DFT results

r2SCAN gives Li substituting for Cu in ScCu4Sn (F-43m) (1 in 16) a near-Fermi-level density of states (DOS, window half-width ≈ 0.4 eV) of 0.543 states/eV per atom.
PBEsol predicts that mercury substituting for gallium (HgGa) in Mg$_3$Ru$_3$Ga$_2$B (#157) (1 in 6) has a near-Fermi-level density of states (DOS, window half-width ≈ 0.4 eV) of 0.601 states/eV per atom.
HSEsol gives sodium substituting for indium (NaIn) in phi-AgIn$_2$ (#140) (1 in 16) a near-Fermi-level density of states (DOS, window half-width ≈ 0.4 eV) of 0.341 states/eV per atom.
PBEsol gives a neutral O interstitial in CaNbSi2O7 (C2) (33-atom cell) a near-Fermi-level density of states (DOS, window half-width ≈ 0.4 eV) of 0.424 states/eV per atom.
OFR2 predicts that Fe2P-type Pd$_2$Si has a near-Fermi-level density of states (DOS, window half-width ≈ 0.4 eV) of 0.222 states/eV per atom.
N12 gives Ti substituting for Ta in TaW7 (P-4m2) (1 in 4) a near-Fermi-level density of states (DOS, window half-width ≈ 0.4 eV) of 0.569 states/eV per atom.
r2SCAN predicts that tantalum substituting for titanium (TaTi) in ZrTi$_2$Pt$_9$ (#123) (1 in 4) (remark: doubtful: the average over energy may be far from the value at the Fermi level itself, and can even change the other way) has a near-Fermi-level density of states (DOS, window half-width ≈ 0.4 eV) of 0.715 states/eV per atom.
HSE06+D3(BJ) predicts that a neutral H interstitial in TiHfTaSe6 (P3m1) (36-atom cell) has a near-Fermi-level density of states (DOS, window half-width ≈ 0.4 eV) of 0.299 states/eV per atom.
SOGGA gives Mn substituting for Co in CoPt3 (Pm-3m) (1 in 8) a near-Fermi-level density of states (DOS, window half-width ≈ 0.4 eV) of 1.319 states/eV per atom, a spin polarization P close to the Fermi level of -42.31 %, a total spin moment per cell of 24.23 μB and a maximum site-projected spin moment of 3.703 μB.
HSEsol gives FeNiGa$_2$ (#123) a near-Fermi-level density of states (DOS, window half-width ≈ 0.4 eV) of 0.183 states/eV per atom.
BEEF-vdW gives Ti$_4$ZnInO$_2$ (#187) a near-Fermi-level density of states (DOS, window half-width ≈ 0.4 eV) of 0.705 states/eV per atom.
r2SCAN gives iridium substituting for platinum (IrPt) (site 2 of 3) in Pt$_3$Si (#12) (1 in 24) a near-Fermi-level density of states (DOS, window half-width ≈ 0.4 eV) of 0.351 states/eV per atom.